Calculated properties

When ZrFe4Si2 (P42/mnm) is measured, the density is 6.63 g/cm³.
Task: estimate the DFT-r2SCAN result for ZrFe4Si2 [Pnnm].
Answer: mass density 6.55 g/cm^3, energy above the convex hull of competing phases 19 meV per atom, E_coh per atom 5.22 eV atom⁻¹ and density of states at the Fermi energy 0.53 per eV per atom

Task: estimate the r²SCAN+rVV10 result for La3N2Cl3 [Cmmm].
Answer: mass density 4.76 g/cm^3, energy above the convex hull of competing phases 26 meV per atom and E_coh per atom 5.60 eV atom⁻¹